Q: What does DD-PBE0 give for Mg2LuSbO6 (R3) (on the lattice of Mg2ScSbO6)?
A: The computed band gap is 6.34 eV.

Task: estimate the HSE06+D3(BJ) result for triclinic Sb₂S₇ (P1̄) (under biaxial strain of -1% in the (001) plane).
Answer: computed band gap 1.93 eV